Within r2SCAN meta-GGA, the C(O)–V(O) pair in β-Ga2O3 [C2/m, No. 12] (charge +2, at a 3-fold site of O and a 4-fold site of O, C1 symmetry, local vibrational mode: the only one) (remark: its lab check passed, but had no case like this; the structure may be metastable in r2SCAN; may lie within the host's longitudinal optical band) is found to have a wave number within the harmonic approximation of 825 1/cm.

A Ga atom (bonded to 4 O; 3.96 Å from the defect) at an O vacancy holding two H (charge 0; as two H on metals; the missing O was bonded to 1 In and 3 Zn; nearest metals Zn at 1.9 Å, In at 2.0 Å, Zn at 2.1 Å, Zn at 2.9 Å and Zn at 3.1 Å) in amorphous InGaZnO4 of low density (4.75 g/cm³) was studied in r2SCAN meta-GGA (remark: such values missed their lab check; a learned potential made the glass), where its ⁷¹Ga quadrupole coupling constant (C_Q) equals 15.9 MHz and its EFG asymmetry parameter η equals 0.65.

Within r2SCAN+rVV10, one Cr atom on free-standing monolayer 1H-MoS2 with Nb in place of one Mo (remark: not checked against measurements; assumes that the spin changes freely) is found to have an energy barrier for passing through the monolayer from the landing site of 4.22 eV.

Within LC-ωPBE-D3(BJ)/SMD//B3LYP-D4, the attack of HF(aq) that breaks the Si–N bond of Si(NH2)F2-NHSiH3 (a cluster representing silicon nitride) (3 further explicit waters, etchant at 1 mol/L, associative path) (remark: this method missed its lab check; ωB97M-V's Si-N barriers are far below those from measured etch rates) is found to have a Gibbs free energy of activation ΔG‡ at 25 °C for the greatest climb from the reactants or any previously reached minimum of 42.0 kJ/mol and a decadic logarithm of the Eyring–Polanyi rate per bond in s⁻¹ at 25 °C with etchant at 1 mol dm⁻³ of 5.4.

Within transition-state theory on HSE06-D3(BJ)//r2SCAN+rVV10 (no better than guessing on published processes), the initial uptake of HfCl4 after the inhibitor aniline (100 Pa; a layer with a one-molecule gap in each cell wherever it stays) on Cu2O(100) representing native copper oxide (bridging OH density 5.6 nm⁻²) versus a-SiO2 (OH density 4.1 nm⁻²) (precursor at 10 Pa) (remark: r2SCAN+rVV10 missed its lab check on sticking probabilities; first steps on ideal surfaces, not a film's selectivity; one patch of a glass that a learned potential made; the slab has a lower form; this approach missed its lab check on selectivity; uptake on oxidised Cu may be too low) is found to have a base-10 logarithm of the oxidized-Cu-to-SiO2 uptake rate ratio at 150 °C of 0.0, a base-10 logarithm of the oxidized-Cu-to-SiO2 uptake rate ratio at 250 °C of 0.0 and a base-10 logarithm of the oxidized-Cu-to-SiO2 uptake rate ratio at 350 °C of -0.1.

The ligand transfer F* + Zn(CH3)2 → CH3* + ZnF(CH3), which hands CH3 to a top Hf atom (originally bonded to 5 F and 1 O) on amorphous HfO2 (6.7 F nm⁻²) (1.19 nm² cell) was studied in HSE06-D3(BJ)//r2SCAN+rVV10 (remark: not checked against measurements; one patch of a glass that a learned potential made; the surface is metastable, as it has a lower form), where its adsorption energy before reaction (negative if bound) equals -1.04 eV, its energy of reaction between the separated reactants and the separated products equals 1.13 eV, its final-state energy before desorption, relative to the separated reactants equals 0.03 eV and its E_des(product) equals 1.10 eV.

CH2NCH2(ads) on NiSi2(111) with Si termination was studied in rev-vdW-DF2 (remark: this method missed its lab check), where its formation energy relative to CH4(g), NH3(g) and H2(g) equals 2.21 eV.

the aqueous-phase reaction between SiF3(NH2) and H3PO4 giving SiF3(OP(O)(OH)2) and NH3 (undissociated molecules at 1 mol/L in pure water, no explicit solvent) was studied in PBE0-D3(BJ)/SMD//B3LYP-D4 (remark: checked against only a few measurements), where its Gibbs free energy of reaction at 25 °C equals -5.2 kJ/mol.

Within scalar-relativistic LDA, an isolated pair of neutral Co and I atoms (lowest electronic state found, relative to the separate atoms) (remark: not checked against measurements) is found to have an interatomic potential energy U(r) at r = 1.3 Å of 36.99 eV, an interatomic potential energy U(r) at r = 1.4 Å of 22.19 eV, an interatomic potential energy U(r) at r = 1.5 Å of 12.64 eV, an interatomic potential energy U(r) at r = 1.6 Å of 6.428 eV, an interatomic potential energy U(r) at r = 1.8 Å of -0.184 eV and an interatomic potential energy U(r) at r = 2 Å of -2.868 eV.

Within HSE06 on r2SCAN geometries, a Zn atom (bonded to 4 O; 3.70 Å from the defect) at interstitial H (charge +1; as a hydroxyl; nearest metals Ga at 2.3 Å, Zn at 2.7 Å, In at 2.7 Å, Ga at 2.9 Å and In at 2.9 Å) in amorphous indium gallium zinc oxide with an atomic ratio of In:Ga:Zn = 1:3:2 (remark: such values missed their lab check; a learned potential made the glass; the sign means little, as η is near 1) is found to have a C_Q (e²qQ/h) of ⁶⁷Zn of 22.3 MHz.

The reaction MoO2Cl2 → MoOCl2* + O* at a full inhibitor layer of butylphosphonic acid (bound by BuPO3H2 → PC4H10O3* + ½ H2; 5.9 per nm²) on pristine Mo(110) (1.54 nm² cell, gas at 10 Pa) was studied in transition-state theory on optB88-vdW//r2SCAN+rVV10 (remark: not checked against measurements; a structure isn't fully relaxed; from a constrained structure, not a true saddle; its electronic state is in doubt; the adsorbed precursor is ionized, so this holds only at about one per cell; the final products' energy is unknown; the inhibitors move aside, over an unknown barrier; with estimated vibrations), where its log10 of the net turnover frequency in s⁻¹ at 250 °C, neglecting competing reactions equals -49.1, its log10 of the net turnover frequency in s⁻¹ at 400 °C, neglecting competing reactions equals -38.4 and its log10 of the net turnover frequency in s⁻¹ at 550 °C, neglecting competing reactions equals -31.6.

Within r2SCAN+rVV10, a C atom (in C5H5Mg; bonded to H, 2 C and Mg; one of 5 alike) of the adsorbed product of the step O-H* + MgCp2 → O-Mg(C5H5)* + CpH on α-cristobalite SiO2(101) slab with single (Q3) silanols at a coverage of 4.9 nm⁻² (coverage 0.61 per nm²) (remark: the product may have lower forms) is found to have an internuclear distance of the carbon-hydrogen bond of 1.08 Å, a C–C bond length of 1.42 Å, an internuclear distance of the carbon-magnesium bond of 2.32 Å and a height above the topmost non-hydrogen atom of the adsorbate-free surface of 3.1 Å.